DFT results

[rev-vdW-DF2] reaction MoH2Cp2* → MoH2(Cp)* + (Cp)* on Mo(110) precovered with 11.4 NH per nm², slab cell with a surface area of 1.75 nm²: Mo–C distance in the transition state, breaking bond = 2.89 Å, transition-state imaginary-mode wavenumber with immobile slab atoms, sign dropped = 73 cm-1, Bader charge on the adsorbate in the transition state (net) = -0.56 e, ΔE_ZPE‡ for the forward reaction = -0.09 eV